DFT results

- O vacancy near the interface of amorphous Al2O3 on monolayer WSe2, distance to interface 1 = 4.1 Å, in a-Al2O3, Al coordination number 4: r2SCAN+rVV10 (remark: one site in one model; one charge is only metastable; the glass itself may hold the carrier; the same calculation in HSE06 missed its lab check) transition level above valence band of monolayer WSe2 (+1/0) 1.51 eV